Relaxed structures from a DFT study of a Ga vacancy near the interface of Al2O3 on As-terminated In0.5Ga0.5As(001)

They can include metastable forms and reference structures, such as a clean host or a free molecule. Learned potentials proposed many of the starting structures, and made any amorphous part.

A periodic cell (Al58As56Ga23H4In24O81, net moment 1 μB), relaxed in r2SCAN:
246
Lattice="11.849 0 0 0 11.7451 0 -0.5169 -0.4714 31.2563" pbc="T T T"
As 7.892 2.035 0.248
As 4.141 4.631 0.197
As 8.107 7.727 0.218
As 10.66 4.705 0.355
H 5.205 5.712 0.358
As 0.637 6.409 0.396
As 2.131 1.345 0.455
As 9.582 9.666 0.587
As 2.954 10.735 0.938
In 5.574 8.99 1.354
In 0.035 2.649 1.589
Ga 8.469 11.713 1.703
In 5.676 2.905 1.787
Ga 2.576 5.649 1.825
Ga 9.022 5.891 1.802
In 11.623 8.474 1.807
As 1.513 10.05 2.915
As 10.093 1.341 3.027
As 4.137 7.267 2.958
As 4.081 1.337 3.104
As 7.422 4.421 3.05
As 7.198 10.18 3.163
As 1.434 4.116 3.316
As 10.108 7.244 3.49
Ga 8.749 2.869 4.535
In 5.778 5.859 4.532
Ga 2.868 8.678 4.536
In -0.063 11.676 4.473
In 5.721 0.043 4.635
Ga 3.015 2.841 4.69
Ga 8.682 8.82 4.698
In 11.767 5.683 4.763
As 1.517 1.346 6.051
As 7.428 1.411 6.071
As 10.074 4.255 6.128
As 4.263 4.391 6.125
As 1.506 7.275 6.088
As 7.327 7.296 6.1
As 4.168 10.184 6.052
As 10.182 10.246 6.051
Ga 8.805 -0.043 7.53
In -0.113 2.783 7.543
Ga 8.705 5.789 7.549
In 5.827 2.86 7.573
Ga 2.858 5.815 7.566
In 11.715 8.719 7.558
In 5.746 8.756 7.59
Ga 2.81 11.605 7.556
As 4.197 1.358 9.011
As 1.465 4.32 8.991
As 10.089 7.248 9.018
As 7.413 10.23 8.999
As 10.134 1.368 9.051
As 7.378 4.341 9.072
As 4.182 7.25 9.062
As 1.456 10.171 9.064
In -0.137 -0.101 10.535
In 5.816 -0.081 10.52
Ga 2.828 2.847 10.465
Ga 8.77 2.857 10.488
In 11.67 5.738 10.484
Ga 2.809 8.678 10.524
Ga 8.736 8.747 10.5
In 5.743 5.777 10.555
As 4.237 10.115 11.946
As 1.44 1.433 11.956
As 7.406 1.441 11.984
As 4.158 4.271 12.022
As 10.12 4.253 12.011
As 1.398 7.204 11.967
As 7.353 7.27 11.973
As 10.115 10.191 12.012
Ga 2.841 -0.11 13.273
Ga 8.694 5.747 13.378
Ga 8.792 0.005 13.45
In 5.823 2.866 13.529
Ga 2.702 5.702 13.452
In -0.158 8.676 13.486
In -0.132 2.826 13.571
In 5.789 8.683 13.557
As 4.168 1.28 14.785
As 1.468 10.284 14.782
As 4.045 7.149 14.897
As 10.002 7.163 14.865
As 7.448 10.299 14.873
As 7.346 4.447 15.032
As 10.156 1.37 15.115
As 1.415 4.279 15.124
Ga 2.88 8.883 16.245
Ga 8.812 8.806 16.306
In 5.655 -0.183 16.354
Ga 2.802 2.553 16.405
Ga 8.719 2.951 16.448
In 11.545 5.798 16.487
In -0.059 -0.21 16.584
In 5.54 5.749 16.557
As 0.787 7.997 17.481
As 6.612 7.99 17.519
H 8.442 0.352 17.735
As 2.131 0.615 17.791
As 7.335 1.389 17.756
As 4.558 3.555 17.765
As 10.676 9.491 17.913
As 4.695 9.622 17.854
As 9.993 4.516 18.251
H 1.128 7.725 18.933
Al 2.993 3.957 19.453
O 9.579 -0.261 19.759
O 1.388 4.66 19.777
O 6.864 5.893 19.843
Al -0.181 3.731 19.878
Al 6.904 7.832 19.925
O -0.016 1.939 19.992
Al 8.623 5.702 19.989
Al 1.564 1.035 20.102
Al 7.447 1.737 20.19
O 6.917 9.597 20.227
O 4.481 0.337 20.341
O 8.768 7.477 20.41
Al 10.383 1.03 20.515
O 9.118 2.318 20.537
Al 8.306 10.658 20.542
O 3.799 5.158 20.589
Al 5.592 10.803 20.634
O 2.73 2.499 20.676
O 6.079 2.786 20.717
Al 4.483 1.952 20.778
O 7.094 0.161 20.945
Al 5.458 5.736 20.895
Al 2.105 5.836 21.074
O 5.435 7.5 21.115
O 1.15 -0.15 21.307
O 2.613 7.505 21.477
O 11.122 3.855 21.602
O 8.718 4.946 21.62
O 0.361 6.384 21.638
Al 9.83 8.233 21.68
O -0.323 8.878 21.899
O 9.115 9.86 21.901
Al 9.315 3.31 22.029
O 4.702 10.013 22.036
Al 4.133 8.287 22.066
O 10.494 0.709 22.293
O 6.219 5.115 22.424
Al 0.649 10.384 22.41
O 4.401 2.629 22.515
Al 6.161 3.315 22.476
O 1.959 4.746 22.523
Al 1.054 7.825 22.471
O 7.773 2.535 22.659
Al 2.694 3.178 22.725
Al 0.157 4.974 22.652
Al 7.897 5.884 22.943
O 9.252 7.151 23
O 1.895 9.365 23.122
Al 9.732 10.835 23.242
O 1.228 2.393 23.305
Al 11.397 1.818 23.355
Al 4.762 10.946 23.599
O 10.079 2.968 23.685
O 5.872 0.711 23.769
O 4.094 7.694 23.781
O 11.407 10.73 23.863
O 8.452 0.004 24.014
Al 7.451 1.461 24.028
O 3.511 0.478 24.137
O 1.213 7.238 24.169
O 6.094 3.125 24.328
O 11.407 5.141 24.333
O 7.074 7.051 24.273
Al 4.613 1.912 24.443
O 8.288 4.83 24.4
O 6.104 9.963 24.383
O 3.212 3.285 24.617
Al 8.795 7.704 24.639
Al 2.557 8.514 24.639
O 9.042 9.426 24.55
Al 9.929 4.261 24.913
Al 5.388 7.177 24.861
O 3.736 9.939 24.891
O -0.037 1.397 25.042
Al 7.687 10.431 24.958
Al 6.665 4.591 25.135
Al 1.522 2.392 25.195
O 5.116 5.461 25.306
Al -0.136 -0.292 25.443
Al 0.814 5.96 25.391
Al 2.995 -0.326 25.706
O 7.876 1.633 25.823
Al 3.599 4.595 25.82
O 9.583 6.94 25.949
O 2.502 5.905 25.981
Al 5.299 9.835 26.012
O 1.328 10.742 26.057
O 0.985 3.751 26.181
O 2.442 1.297 26.268
O 4.921 1.922 26.269
O 5.296 8.091 26.407
O 2.211 8.424 26.417
O 10.309 0.022 26.517
O 9.837 3.422 26.46
Al 9.495 1.641 26.629
O 7.084 10.271 26.597
Al 6.531 2.282 26.785
O 6.803 4.046 26.779
O 4.377 11.055 26.929
O 0.284 6.634 26.981
Al 10.568 7.53 27.245
O 11.142 9.223 27.3
Al 1.129 9.529 27.447
Al 3.485 1.997 27.536
O 3.497 3.813 27.451
Al 2.151 6.942 27.532
Al 1.092 3.647 27.939
Al 10.579 10.787 28.017
Al 5.153 7.61 28.157
Al 9.667 3.685 28.329
O 3.818 6.48 28.302
O 8.377 8.436 28.322
Al 7.654 9.989 28.258
O 6.843 1.937 28.444
O 9.34 1.912 28.397
Al 6.73 4.824 28.367
O 6.551 6.559 28.464
O 0.373 11.099 28.539
O 1.79 2.107 28.555
O 11.34 4.099 28.625
O 1.69 5.248 28.688
Al 4.685 11.13 28.699
O 9.002 11.089 28.735
O 8.44 4.894 28.763
O 10.303 6.747 28.828
O 1.711 8.369 28.779
O 4.389 1.275 28.921
Al 3.609 4.83 28.993
O 4.567 9.085 28.989
O 6.481 11.077 29.045
Al 8.419 6.847 29.1
Al 7.964 0.773 29.24
O 5.406 4.039 29.213
Al -0.085 5.743 29.234
O 2.897 10.962 29.175
Al 1.538 0.46 29.358
Al 5.613 2.293 29.724
Al 2.889 9.257 29.793
H 9.531 9.394 30.424

A periodic cell (Al58As56Ga23H4In24O81, net moment 1 μB), relaxed in r2SCAN:
246
Lattice="11.849 0 0 0 11.7451 0 -0.5169 -0.4714 31.2563" pbc="T T T"
As 0.522 0.724 0.135
As 7.895 2.095 0.221
As 4.164 4.774 0.233
As 8.058 7.784 0.257
As 10.669 4.977 0.408
H 5.246 5.834 0.358
As 0.703 6.617 0.493
As 9.499 9.76 0.553
As 3.256 9.179 0.741
In 5.736 8.867 1.53
In 11.739 2.848 1.562
Ga 8.479 0.067 1.7
In 11.757 8.897 1.692
In 5.76 3.053 1.79
Ga 2.608 5.753 1.887
Ga 9.082 6.119 1.884
As 1.572 10.998 1.864
As 4.089 1.383 2.907
As 10.047 1.453 3.084
As 7.506 4.535 3.105
As 4.236 7.201 3.172
As 7.261 10.239 3.203
As 1.462 4.126 3.285
As 10.325 7.514 3.442
In -0.002 11.669 4.295
In 5.678 0.094 4.532
Ga 3.01 2.781 4.629
Ga 8.73 2.913 4.596
In -0.074 5.719 4.679
In 5.835 5.773 4.712
Ga 8.76 8.865 4.732
Ga 3.19 8.379 4.99
As 1.525 1.306 6.01
As 10.237 10.332 6.033
As 7.375 1.419 6.064
As 10.107 4.316 6.123
As 7.406 7.32 6.134
As 4.231 10.253 6.114
As 4.247 4.285 6.165
As 1.474 7.192 6.21
Ga 8.81 -0.014 7.508
In -0.087 2.787 7.493
Ga 2.793 -0.114 7.599
In 5.827 2.823 7.639
Ga 2.873 5.722 7.635
Ga 8.752 5.814 7.584
In 5.827 8.767 7.636
In 11.697 8.772 7.579
As 10.144 1.399 9.025
As 1.461 4.269 9.036
As 4.21 7.241 9.048
As 7.458 10.261 9.03
As 4.197 1.339 9.069
As 7.397 4.35 9.075
As 10.117 7.269 9.055
As 1.466 10.175 9.088
In -0.145 -0.08 10.528
Ga 2.834 2.828 10.514
Ga 8.787 2.87 10.489
In -0.163 5.737 10.502
Ga 2.833 8.664 10.525
Ga 8.757 8.757 10.531
In 5.832 -0.091 10.557
In 5.763 5.781 10.564
As 1.435 1.421 11.981
As 7.426 1.45 11.989
As 4.174 4.276 12.032
As 10.13 4.256 12.021
As 1.42 7.201 11.97
As 7.366 7.275 11.986
As 4.248 10.098 11.958
As 10.132 10.207 12.025
Ga 2.845 -0.125 13.279
Ga 8.705 5.748 13.387
Ga 8.802 0.015 13.463
In 5.839 2.869 13.535
Ga 2.715 5.702 13.46
In -0.141 8.677 13.483
In -0.13 2.828 13.586
In 5.799 8.677 13.576
As 4.178 1.277 14.773
As 1.476 10.276 14.788
As 4.049 7.148 14.904
As 10.014 7.17 14.862
As 7.455 10.305 14.877
As 7.355 4.452 15.037
As 10.157 1.376 15.128
As 1.423 4.283 15.124
Ga 8.822 8.81 16.305
Ga 2.886 8.882 16.252
In 5.657 -0.18 16.355
Ga 2.813 2.554 16.392
Ga 8.72 2.957 16.459
In 11.552 5.804 16.486
In -0.056 -0.21 16.582
In 5.541 5.746 16.558
As 0.793 7.998 17.485
As 6.618 7.988 17.505
H 8.438 0.359 17.74
As 4.569 3.555 17.747
As 2.137 0.614 17.77
As 7.329 1.395 17.758
As 10.682 9.493 17.913
As 4.701 9.62 17.85
As 9.991 4.523 18.241
H 1.128 7.722 18.938
Al 2.995 3.941 19.434
O 9.584 -0.262 19.748
O 1.39 4.651 19.755
O 6.86 5.885 19.825
Al -0.184 3.737 19.865
Al 6.901 7.83 19.909
O -0.03 1.948 19.96
Al 8.617 5.698 19.977
Al 1.552 1.049 20.07
Al 7.433 1.741 20.193
O 6.917 9.597 20.206
O 4.483 0.331 20.337
O 8.759 7.472 20.399
Al 10.377 1.037 20.501
O 9.105 2.321 20.528
Al 8.306 10.656 20.522
O 2.726 2.484 20.63
O 3.8 5.147 20.568
Al 5.599 10.803 20.628
O 6.055 2.776 20.723
Al 4.46 1.939 20.794
O 7.098 0.158 20.941
Al 5.454 5.731 20.876
Al 2.11 5.824 21.047
O 5.433 7.498 21.09
O 1.114 -0.131 21.27
O 2.614 7.502 21.415
O 11.122 3.851 21.592
O 8.713 4.945 21.609
O 0.363 6.374 21.602
Al 9.818 8.228 21.668
O -0.331 8.877 21.837
O 9.101 9.853 21.886
Al 9.308 3.31 22.023
Al 4.125 8.295 22.025
O 4.712 10.014 22.026
O 10.473 0.723 22.283
O 6.208 5.112 22.41
Al 1.058 7.843 22.384
Al 0.626 10.391 22.363
O 4.371 2.638 22.519
Al 6.143 3.312 22.476
O 1.964 4.756 22.514
Al 0.16 4.974 22.634
O 7.763 2.539 22.655
Al 2.683 3.197 22.787
Al 7.887 5.877 22.931
O 9.241 7.149 22.995
O 1.91 9.389 23.032
Al 9.707 10.834 23.221
Al 11.384 1.828 23.341
O 1.21 2.408 23.319
Al 4.76 10.953 23.59
O 5.858 0.726 23.745
O 10.076 2.987 23.681
O 4.075 7.696 23.734
O 11.378 10.695 23.816
O 8.438 -0.004 24.012
Al 7.443 1.456 24.016
O 3.501 0.485 24.142
O 1.199 7.295 24.087
O 6.074 3.131 24.326
O 11.418 5.152 24.322
O 7.049 7.031 24.254
O 8.275 4.828 24.391
O 6.097 9.987 24.388
Al 4.602 1.911 24.451
O 9.021 9.412 24.548
O 3.186 3.263 24.644
Al 8.772 7.69 24.638
Al 2.548 8.551 24.57
Al 5.354 7.16 24.819
Al 9.926 4.282 24.91
O 3.737 9.943 24.865
O -0.061 1.351 25.007
Al 7.681 10.425 24.973
Al 6.643 4.604 25.126
Al 1.487 2.341 25.235
O 5.073 5.452 25.297
Al 0.773 6.09 25.317
Al -0.166 -0.333 25.4
Al 2.981 -0.339 25.696
O 7.868 1.634 25.805
Al 3.56 4.576 25.84
O 2.416 5.845 25.944
O 1.318 10.685 25.936
O 9.547 6.915 25.955
Al 5.282 9.825 26.013
O 2.415 1.252 26.314
O 4.904 1.913 26.274
O 0.925 3.603 26.281
O 2.209 8.386 26.33
O 5.289 8.069 26.355
O 10.298 0.007 26.496
O 9.819 3.428 26.451
Al 9.496 1.632 26.605
O 7.066 10.245 26.609
Al 6.521 2.283 26.766
O 6.783 4.049 26.768
O 0.256 6.684 26.906
O 4.339 11.034 26.943
Al 10.538 7.509 27.259
O 11.105 9.209 27.271
Al 1.101 9.493 27.344
O 3.462 3.794 27.474
Al 2.095 6.923 27.491
Al 3.462 1.974 27.567
Al 1.056 3.587 28.014
Al 10.602 10.785 28.005
Al 5.145 7.577 28.088
O 3.786 6.464 28.242
Al 9.648 3.675 28.298
O 8.38 8.41 28.334
Al 7.656 9.971 28.266
O 6.857 1.936 28.418
O 9.343 1.899 28.373
Al 6.709 4.805 28.365
O 0.456 11.062 28.388
O 6.537 6.541 28.454
O 1.805 2.058 28.677
O 11.305 4.043 28.71
O 1.634 5.231 28.715
O 1.722 8.392 28.673
Al 4.696 11.137 28.715
O 9.008 11.079 28.702
O 8.418 4.87 28.775
O 10.301 6.704 28.844
O 4.41 1.27 28.926
O 4.617 9.082 28.878
Al 3.568 4.841 28.997
Al 8.402 6.82 29.109
O 6.498 11.083 29.055
Al 7.982 0.769 29.221
O 5.386 4.025 29.215
O 2.938 10.978 29.334
Al 1.505 0.381 29.414
Al -0.14 5.668 29.395
Al 5.642 2.285 29.704
Al 2.965 9.198 29.672
H 9.349 9.49 30.369

A periodic cell (Al58As56Ga23H4In24O81, net moment 1 μB), relaxed in r2SCAN:
246
Lattice="11.849 0 0 0 11.7451 0 -0.5169 -0.4714 31.2563" pbc="T T T"
As 8.033 7.763 0.14
As 0.823 0.68 0.208
As 7.927 2.061 0.247
As 4.128 4.679 0.196
As 10.612 4.75 0.285
As 0.612 6.45 0.258
H 5.228 5.704 0.431
As 9.517 9.699 0.567
In 5.299 8.859 0.984
As 2.548 11.162 1.333
In 11.736 2.761 1.616
Ga 8.381 -0.021 1.7
In 5.65 2.933 1.72
Ga 8.947 5.931 1.697
In 11.567 8.476 1.722
Ga 2.486 5.718 1.762
As 4.01 7.348 2.904
As 6.951 10.12 2.933
As 3.964 1.375 2.986
As 7.337 4.472 3.013
As 9.956 1.392 3.051
As 1.246 10.086 3.106
As 1.355 4.18 3.272
As 10.008 7.273 3.412
In 5.58 -0.023 4.504
Ga 8.604 2.889 4.521
In 5.623 5.888 4.456
In 11.545 -0.046 4.563
Ga 2.85 2.835 4.649
Ga 2.737 8.705 4.552
Ga 8.482 8.817 4.561
In 11.63 5.702 4.722
As 1.379 1.356 6.04
As 7.244 1.392 5.99
As 7.194 7.294 6.038
As 4.056 10.206 6.035
As 9.946 10.213 6.026
As 9.954 4.266 6.102
As 4.139 4.383 6.057
As 1.379 7.27 6.071
Ga 8.624 -0.046 7.493
In 11.62 2.81 7.534
In 5.696 2.86 7.523
Ga 2.74 5.804 7.531
Ga 8.586 5.804 7.507
In 11.567 8.728 7.512
Ga 2.694 11.628 7.54
In 5.642 8.76 7.555
As 4.088 1.369 8.994
As 10.003 1.361 8.999
As 1.361 4.327 8.982
As 7.264 4.336 9.022
As 4.075 7.247 9.02
As 9.972 7.25 8.994
As 1.332 10.171 9.018
As 7.283 10.229 8.995
Ga 8.667 2.859 10.449
In 5.702 -0.071 10.51
In 11.601 -0.091 10.496
Ga 2.728 2.853 10.454
In 5.645 5.78 10.518
In 11.568 5.754 10.465
Ga 2.702 8.679 10.484
Ga 8.632 8.75 10.483
As 1.344 1.427 11.932
As 1.311 7.207 11.948
As 4.131 10.111 11.921
As 7.319 1.442 11.961
As 10.03 4.247 11.98
As 4.077 4.273 12.003
As 7.26 7.262 11.953
As 10.027 10.19 11.988
Ga 2.754 -0.107 13.259
Ga 8.712 0.007 13.428
Ga 2.628 5.706 13.434
Ga 8.618 5.742 13.356
In -0.208 2.834 13.548
In 5.751 2.872 13.514
In 5.701 8.688 13.531
In 11.614 8.686 13.471
As 4.106 1.276 14.769
As 9.933 7.154 14.844
As 1.399 10.282 14.775
As 3.977 7.147 14.885
As 7.371 10.296 14.851
As 7.291 4.441 15.024
As 10.097 1.363 15.093
As 1.353 4.276 15.105
Ga 2.826 8.887 16.238
Ga 8.741 8.798 16.278
In 5.594 -0.184 16.353
Ga 2.756 2.556 16.398
Ga 8.673 2.937 16.435
In 5.492 5.755 16.54
In 11.491 5.801 16.469
In -0.114 -0.204 16.581
As 0.724 8.002 17.467
As 6.564 7.986 17.52
H 8.416 0.33 17.711
As 4.533 3.558 17.742
As 2.093 0.611 17.777
As 7.312 1.372 17.763
As 10.605 9.49 17.882
As 4.645 9.614 17.853
As 10.003 4.504 18.269
H 1.049 7.719 18.921
Al 3.021 3.973 19.471
O 9.618 -0.231 19.76
O 1.42 4.68 19.817
Al -0.151 3.761 19.915
O 6.89 5.901 19.858
Al 6.925 7.839 19.925
O 0.024 1.97 20.016
Al 8.649 5.703 19.995
Al 1.599 1.059 20.099
Al 7.499 1.738 20.196
O 6.952 9.611 20.211
O 4.537 0.345 20.338
O 8.795 7.481 20.412
Al 10.427 1.05 20.525
Al 8.355 10.66 20.53
O 9.164 2.334 20.554
O 3.84 5.161 20.609
O 2.778 2.501 20.663
O 6.129 2.785 20.728
Al 5.648 10.821 20.659
Al 4.526 1.959 20.782
Al 5.493 5.747 20.92
O 7.152 0.165 20.965
Al 2.144 5.836 21.114
O 5.463 7.514 21.13
O 1.194 -0.129 21.306
O 2.637 7.51 21.482
O 8.759 4.945 21.626
O 11.177 3.87 21.653
O 0.405 6.37 21.721
Al 9.88 8.232 21.667
O -0.267 8.883 21.874
O 9.165 9.86 21.888
Al 9.375 3.319 22.056
Al 4.15 8.31 22.066
O 4.755 10.027 22.051
O 10.543 0.718 22.303
O 6.267 5.115 22.444
Al 0.705 10.389 22.393
O 4.448 2.631 22.524
Al 6.216 3.31 22.483
Al 1.089 7.839 22.491
O 2.038 4.762 22.574
O 7.837 2.544 22.68
Al 0.232 4.954 22.738
Al 2.757 3.19 22.779
Al 7.96 5.88 22.953
O 9.321 7.145 22.994
O 1.969 9.383 23.1
Al 9.788 10.838 23.225
O 1.278 2.422 23.327
Al 11.461 1.818 23.365
Al 4.828 10.952 23.614
O 10.149 2.976 23.723
O 5.937 0.716 23.759
O 4.115 7.699 23.773
O -0.395 10.696 23.846
O 8.514 -0.005 24.018
Al 7.522 1.456 24.036
O 3.575 0.475 24.163
O 1.194 7.345 24.233
O 6.149 3.12 24.335
O 7.137 7.043 24.263
O 8.351 4.837 24.427
O -0.355 5.143 24.436
O 6.163 9.982 24.403
Al 4.684 1.903 24.458
O 9.103 9.421 24.543
Al 8.878 7.698 24.63
O 3.271 3.25 24.651
Al 2.595 8.561 24.657
Al 5.431 7.16 24.809
O 3.81 9.933 24.911
O 0.056 1.329 25.016
Al 9.991 4.254 24.967
Al 7.754 10.422 24.961
Al 6.699 4.597 25.128
Al 1.589 2.33 25.244
O 5.132 5.455 25.287
Al -0.057 -0.35 25.431
Al 0.774 6.137 25.488
Al 3.064 -0.346 25.727
O 7.975 1.62 25.829
Al 3.607 4.588 25.834
O 9.739 6.991 25.93
O 2.464 5.863 26.008
Al 5.365 9.819 26.036
O 1.416 10.65 25.986
O 2.513 1.243 26.336
O 5.018 1.863 26.273
O 1.061 3.581 26.316
O 5.382 8.063 26.343
O 2.298 8.372 26.446
O 9.9 3.417 26.513
O 10.446 0.03 26.564
O 7.172 10.23 26.61
Al 9.594 1.637 26.661
Al 6.622 2.268 26.777
O 6.842 4.035 26.762
O 4.425 11.026 26.978
O 0.325 6.654 27.202
Al 10.373 7.705 27.392
O 11.255 9.253 27.409
O 3.625 3.781 27.452
Al 1.259 9.498 27.489
Al 3.602 1.965 27.552
Al 2.283 6.921 27.59
Al 1.203 3.557 28.045
Al 5.295 7.575 28.067
Al 10.791 10.86 28.091
O 8.629 8.386 28.184
Al 7.837 9.961 28.234
Al 6.813 4.796 28.347
O 3.962 6.452 28.278
O 6.98 1.943 28.432
O 9.471 1.871 28.442
Al 9.769 3.656 28.417
O 6.696 6.549 28.373
O 0.67 11.084 28.453
O 1.98 2.054 28.709
O -0.401 4.088 28.656
O 1.837 5.204 28.696
Al 4.858 11.127 28.73
O 8.499 4.842 28.777
O 1.975 8.404 28.843
O 4.832 9.096 28.847
O 9.164 11.062 28.753
O 4.546 1.259 28.916
O 10.297 6.703 28.865
Al 3.714 4.805 28.991
Al 0.017 5.816 28.99
O 6.673 11.074 29.042
Al 8.474 6.793 29.122
O 5.504 4.043 29.241
Al 8.078 0.743 29.252
Al 1.726 0.391 29.477
O 3.167 10.942 29.509
Al 5.754 2.295 29.712
Al 3.278 9.153 29.856
H 9.484 9.447 30.417

A periodic cell (Al58As56Ga23H4In24O81, net moment 1 μB), relaxed in r2SCAN:
246
Lattice="11.849 0 0 0 11.7451 0 -0.5169 -0.4714 31.2563" pbc="T T T"
As 7.891 2.06 0.226
As 4.126 4.711 0.201
As 8.034 7.818 0.226
As 10.583 4.897 0.416
H 5.221 5.75 0.394
As 2.23 0.507 0.505
As 0.593 6.572 0.476
As 3.206 9.967 0.615
As 9.558 9.719 0.664
In 5.561 9.026 1.564
Ga 8.415 0.019 1.703
In 5.662 2.966 1.805
Ga 2.549 5.761 1.816
Ga 8.909 6.052 1.862
In 11.69 8.703 1.993
In 11.429 3.07 2.05
As 3.98 1.348 2.992
As 7.364 4.494 3.104
As 4.034 7.334 3.072
As 9.97 1.291 3.22
As 1.476 10.321 3.183
As 7.18 10.262 3.245
As 1.458 4.234 3.383
As 10.08 7.345 3.524
In 5.559 0.051 4.645
Ga 8.615 2.899 4.63
In 5.65 5.869 4.589
Ga 2.643 8.766 4.644
Ga 2.909 2.764 4.715
In 11.651 11.554 4.712
In 11.679 5.753 4.839
Ga 8.603 8.819 4.789
As 1.397 1.373 6.139
As 7.268 1.418 6.115
As 4.154 4.351 6.148
As 4.069 10.209 6.128
As 9.99 4.286 6.177
As 1.425 7.27 6.214
As 7.219 7.297 6.152
As 9.985 10.245 6.234
Ga 2.731 -0.095 7.624
Ga 8.628 -0.021 7.635
In 11.649 2.83 7.617
In 5.721 2.88 7.643
Ga 2.764 5.774 7.631
Ga 8.617 5.813 7.6
In 5.66 8.783 7.643
In 11.616 8.727 7.651
As 4.116 1.376 9.092
As 10.034 1.389 9.089
As 1.383 4.324 9.084
As 7.299 4.355 9.116
As 4.103 7.244 9.09
As 9.995 7.252 9.094
As 1.381 10.193 9.114
As 7.291 10.235 9.101
Ga 2.751 2.853 10.54
Ga 8.695 2.875 10.534
In 5.717 -0.065 10.608
In 11.626 -0.081 10.568
In 5.67 5.797 10.595
In 11.59 5.757 10.551
Ga 2.734 8.678 10.555
Ga 8.653 8.758 10.567
As 1.365 1.428 12.005
As 7.344 1.453 12.028
As 1.335 7.217 12.012
As 7.281 7.273 12.027
As 4.153 10.104 11.998
As 4.1 4.286 12.068
As 10.052 4.255 12.061
As 10.051 10.204 12.053
Ga 2.767 -0.116 13.315
Ga 8.636 5.755 13.417
Ga 8.737 0.019 13.486
Ga 2.648 5.717 13.487
In -0.213 8.696 13.523
In -0.186 2.834 13.61
In 5.773 2.885 13.565
In 5.723 8.69 13.605
As 4.124 1.279 14.793
As 1.414 10.282 14.833
As 3.987 7.153 14.943
As 9.953 7.172 14.889
As 7.397 10.307 14.9
As 10.115 1.369 15.146
As 1.376 4.285 15.147
As 7.307 4.452 15.066
Ga 8.768 8.814 16.325
Ga 2.835 8.888 16.295
In 5.608 -0.172 16.377
Ga 2.775 2.558 16.41
Ga 8.69 2.951 16.465
In 11.514 5.812 16.493
In -0.102 -0.202 16.625
In 5.502 5.749 16.577
As 0.743 7.999 17.516
As 6.577 7.989 17.517
H 8.418 0.338 17.716
As 4.567 3.53 17.75
As 2.12 0.613 17.782
As 7.316 1.381 17.762
As 10.631 9.492 17.939
As 4.673 9.626 17.884
As 9.997 4.501 18.244
H 1.065 7.707 18.968
Al 3.017 3.943 19.439
O 9.596 -0.244 19.733
O 1.415 4.654 19.752
O 6.889 5.88 19.818
Al -0.158 3.735 19.858
Al 6.929 7.827 19.906
O 0.01 1.947 19.974
Al 8.644 5.692 19.969
Al 1.593 1.051 20.088
Al 7.477 1.733 20.188
O 6.95 9.596 20.193
O 4.512 0.348 20.316
O 8.786 7.466 20.392
Al 10.413 1.035 20.493
O 9.149 2.32 20.52
Al 8.334 10.657 20.516
O 3.831 5.148 20.566
Al 5.618 10.802 20.59
O 2.758 2.497 20.669
O 6.111 2.788 20.707
Al 4.514 1.958 20.767
O 7.121 0.154 20.935
Al 5.488 5.728 20.874
Al 2.14 5.827 21.043
O 5.465 7.495 21.083
O 1.18 -0.134 21.285
O 2.643 7.505 21.404
O 11.154 3.857 21.584
O 8.749 4.937 21.598
O 0.396 6.378 21.604
Al 9.867 8.229 21.645
O -0.283 8.884 21.843
O 9.153 9.856 21.864
Al 9.354 3.307 22.012
Al 4.154 8.299 22.004
O 4.737 10.017 21.996
O 10.53 0.704 22.269
O 6.254 5.113 22.406
Al 1.095 7.837 22.395
Al 0.69 10.387 22.369
O 4.435 2.636 22.506
Al 6.199 3.314 22.462
O 1.998 4.747 22.502
O 7.814 2.53 22.64
Al 0.198 4.971 22.626
Al 2.725 3.178 22.728
Al 7.945 5.879 22.917
O 9.317 7.137 22.972
O 1.959 9.372 23.042
Al 9.78 10.829 23.202
Al 11.436 1.807 23.337
O 1.258 2.395 23.3
Al 4.816 10.951 23.56
O 5.914 0.716 23.748
O 10.123 2.964 23.669
O 4.124 7.678 23.707
O 11.454 10.71 23.823
O 8.508 0.002 23.99
Al 7.497 1.452 24.006
O 3.555 0.481 24.109
O 1.25 7.275 24.096
O 7.123 7.039 24.211
O 6.144 3.121 24.312
O -0.387 5.139 24.315
O 6.177 9.967 24.319
Al 4.654 1.913 24.426
O 8.338 4.828 24.383
O 9.108 9.416 24.497
O 3.236 3.268 24.61
Al 8.848 7.696 24.605
Al 2.609 8.529 24.569
Al 5.423 7.136 24.759
O 3.797 9.925 24.836
Al 9.981 4.257 24.895
Al 7.756 10.414 24.918
O -0.004 1.362 25.015
Al 6.711 4.587 25.116
Al 1.552 2.355 25.206
O 5.146 5.439 25.266
Al 0.833 6.049 25.318
Al -0.094 -0.326 25.411
Al 3.07 -0.336 25.674
O 7.922 1.622 25.803
Al 3.626 4.576 25.804
O 2.496 5.859 25.928
O 9.61 6.953 25.943
Al 5.385 9.792 25.935
O 1.388 10.726 26
O 0.993 3.64 26.243
O 2.493 1.266 26.276
O 4.957 1.965 26.255
O 5.368 8.041 26.292
O 2.277 8.406 26.338
O 9.884 3.416 26.444
O 10.352 -0.002 26.49
Al 9.55 1.622 26.599
O 7.174 10.184 26.554
Al 6.578 2.286 26.757
O 6.859 4.048 26.761
O 4.559 11.108 26.783
O 0.318 6.663 26.906
Al 10.612 7.53 27.24
O 11.206 9.222 27.282
O 3.524 3.816 27.45
Al 1.208 9.532 27.396
Al 3.523 2.001 27.527
Al 2.168 6.926 27.467
Al 1.116 3.607 27.981
Al 5.245 7.553 28.021
Al 10.645 10.783 28
O 3.868 6.47 28.232
Al 7.733 9.965 28.227
Al 9.712 3.666 28.291
O 8.458 8.416 28.338
O 9.383 1.894 28.367
O 6.89 1.957 28.422
Al 6.781 4.784 28.365
O 6.626 6.524 28.416
O 0.427 11.114 28.519
O 1.865 2.081 28.617
Al 4.799 11.141 28.551
O 11.368 4.061 28.702
O 1.701 5.25 28.693
O 1.786 8.334 28.681
O 9.069 11.074 28.723
O 8.488 4.857 28.783
O 10.359 6.712 28.818
O 4.749 9.081 28.775
O 2.966 10.88 28.796
O 4.442 1.244 28.894
Al 3.639 4.844 28.977
O 6.575 11.108 28.973
Al 8.466 6.824 29.097
Al 8 0.756 29.204
O 5.435 4.031 29.214
Al 1.707 0.365 29.311
Al -0.053 5.712 29.318
Al 3.084 9.22 29.527
Al 5.658 2.278 29.701
H 9.477 9.487 30.498
